Q: What does rev-vdW-DF2//r²SCAN+rVV10 give for a neutral Pb atom on Si's site in clean Si(001)-2×1, strained by −3.0% in its plane (2.22 nm² cell) (remark: r2SCAN+rVV10 missed its lab check)?
A: The segregation energy from layer 9 to the surface layer, negative if favorable is -2.04 eV, the E(layer 2) − E(layer 9) is -0.74 eV, the E(layer 3, between dimer rows) − E(layer 9) is -0.41 eV, the segregation energy to the 3rd atomic layer from the 9th, under a dimer row (negative = energetically favored) is -0.40 eV, the segregation energy from the ninth to the fourth atomic layer (between the dimer rows), negative if favourable is -0.32 eV and the fourth-layer segregation energy under a dimer row, referenced to the ninth layer, negative if favourable is 0.00 eV.

Q: What does RPBE//r²SCAN+rVV10 give for a neutral Sb atom on Si's site in Br-covered Si(001)-2×1 (2.36 nm² cell) (remark: r2SCAN+rVV10 missed its lab check)?
A: The segregation energy from layer 9 to the surface layer, negative if favorable is -0.15 eV, the E(layer 2) − E(layer 9) is -0.03 eV, the E(layer 3, between dimer rows) − E(layer 9) is -0.04 eV, the segregation energy to the 3rd atomic layer from the 9th, under a dimer row (negative = energetically favored) is 0.07 eV, the segregation energy from the ninth to the fourth atomic layer (between the dimer rows), negative if favourable is -0.09 eV and the fourth-layer segregation energy under a dimer row, referenced to the ninth layer, negative if favourable is 0.09 eV.